Simulation summary

- HF₂⁻-induced splitting of Si(OH)₃-OSi(OH)₃ (SiO₂ model cluster) at its Si–O bond under aqueous conditions, no further explicit waters, etchant at 1 mol/L, associative path: r²SCAN-D4/SMD//B3LYP-D4 (remark: this method missed its lab check; the change with temperature is unreliable; with so few waters the separated reactants lie too high, so the etchant seems too reactive) log10 of the Eyring rate per bond in s⁻¹ (80 °C, 1 mol/L of etchant) 6.0
- Si-H bond breaking in SiHF₂-H (etch species: HF₂⁻, solvent: water), 3 extra explicit H2O, [etchant] = 1 M, associative pathway: PBE0-D3(BJ)/SMD//B3LYP-D4 (remark: this method missed its lab check; the change with temperature is unreliable) log10 of the Eyring rate per bond in s⁻¹ (80 °C, 1 mol/L of etchant) 6.5
- the aqueous cleavage of the W-O bond of WO2(OH)-OWO2OH (a cluster model of WO3) by water, 3 further explicit waters, in pure water, hydrolysis: PBE0-D3(BJ)/SMD//B3LYP-D4 (remark: this method missed its lab check; the change with temperature is unreliable; the metal has fewer neighbors than in many solids, so may react far more easily than its film; the metal may hold too few waters; ωB97M-V's barriers on metals are below measured ones; forms with a further bridge, which can be much lower, were left out) log10 of the Eyring rate per bond in s⁻¹ (80 °C, in pure water) 7.6, log10 of the Eyring rate per bond in s⁻¹ (160 °C, in pure water) 8.4
- Si–O bond cleavage by aqueous F⁻ in SiF₃-OGe(OH)₃ (a cluster model of SiGe oxide), 3 extra explicit H2O, [etchant] = 1 M, associative pathway: PBE0-D3(BJ)/SMD//B3LYP-D4 (remark: this method missed its lab check; the change with temperature is unreliable) log10 of the Eyring rate per bond in s⁻¹ (80 °C, 1 mol/L of etchant) 6.5